[HSE06 on r²SCAN geometries] a-InGaZnO4 obtained at a quenching rate of 3 K ps⁻¹, Zn atom (bonded to 5 O; 3.44 Å from the defect) at an O vacancy holding one H (charge +1; as H on metal; the missing O was bonded to 2 In and 1 Ga; nearest metals Ga at 1.9 Å, In at 2.0 Å, In at 2.4 Å, Ga at 3.3 Å and Zn at 3.4 Å) (remark: such values missed their lab check; a learned potential made the glass): QCC C_Q for Zn-67 = -22.0 MHz